Calculated properties

monoclinic Rh3SnTe5 (P2/m)
functional: r2SCAN
net magnetization: 0.00 μB/atom